First-principles data

CuPd$_3$ in I4/mmm, #139 by PET-MAD-S 1.6 (machine-learned potential) → volume 14.2 Å³/atom